| Crystal | Space group | System | Method | Surface energy γ [J m-2] |
|---|---|---|---|---|
| In2GaP3 | I-4m2 | (100) surface, 4.0 Å film | WC | 0.62 |